At the GFN1-xTB (tight binding) level, Ge5Si3 [P3m1] (+1.5% biaxial strain in the (0001) plane) shows a mean atomic volume of 24 A^3/atom.

At the DFT (PBE) level, Al2O3 [Pnma] shows an E_form of -2.7 eV/atom. In the lab, Al2O3 (phase not stated) shows a formation enthalpy of -1676 kJ/mol (298.15 K).

According to DFT (PBE), Cu2HfS4Zn [I-4] (under uniaxial strain of +2% in the [110] direction, other dimensions fixed) has a calculated bandgap of 1.3 eV.

According to PET-MAD-S 1.6 (machine-learned potential), CMoNNb [P3m1] (+2.4% isotropic strain within the (0001) plane) has a mean atomic volume of 11 A^3/atom.

At the MACE-MPA-0 (machine-learned potential) level, Cd3S2Te [I4/mmm] shows a mean atomic volume of 24 A^3/atom.

At the DFT (PBEsol) level, GaAl4Sb5 [Imm2] (-0.75% biaxial strain in the (100) plane) shows a wavenumber of the lowest-lying optical phonon at the Brillouin zone centre (negative if imaginary) of 48.19 cm^-1.

At the DFT (PBEsol) level, ordered Si0.25Ge0.75C [P-43m] (-1.5% isotropic strain within the (111) plane) (remark: without LO-TO splitting) shows a top zone-centre optical mode of 804 cm^-1.

At the rev-vdW-DF2 level, Mo3S4Te4W [P3m1] (uniaxially strained by -2.25% along [11-20]) shows a strain energy of 6.161 meV atom⁻¹ and a uniaxial normal stress (compression negative) of -4.046 GPa.